Within PBE+U, GdInOSe2 (#129) is found to have an a-axis lattice constant of 4.038 Å and a cell parameter along the c axis of 13.60 Å.
Ta2NbSi6 (#21) was studied in GGA-PBEsol, where its a-axis lattice constant equals 4.765 Å, its cell length b equals 8.256 Å, its cell parameter along the c axis equals 6.560 Å, its ρ equals 8.021 g/cc, its mean nearest-neighbor separation equals 2.566 Å and its smallest first-neighbour distance of niobium equals 2.595 Å.